Computed values

According to rev-vdW-DF2, atomic nitrogen incorporated interstitially just below the (100)-oriented Rh surface (1.7 N nm⁻², minimum-energy subsurface site no deeper than 2.15 Å) has a lowest of the three vibrational frequencies of N (host atoms fixed) of 458 1/cm, a middle of the three vibrational frequencies of N (host atoms fixed) of 594 1/cm and a frozen-host frequency of the hardest of the three vibrational modes of the nitrogen atom of 610 1/cm.
At the rev-vdW-DF2 level, atomic N on the Al/Sc-terminated Al3Sc(111) surface (1.1 N atoms/nm², most stable site) shows a lowest of the three vibrational frequencies of N (host atoms fixed) of 376 1/cm, a middle of the three vibrational frequencies of N (host atoms fixed) of 580 1/cm and a frozen-host frequency of the hardest of the three vibrational modes of the nitrogen atom of 601 1/cm.
According to rev-vdW-DF2, atomic N on the Ni/Si-terminated NiSi(111) surface (axes b < a < c, 1.3 N atoms/nm², most stable site) has a lowest of the three vibrational frequencies of N (host atoms fixed) of 435 1/cm, a middle of the three vibrational frequencies of N (host atoms fixed) of 511 1/cm and a frozen-host frequency of the hardest of the three vibrational modes of the nitrogen atom of 579 1/cm.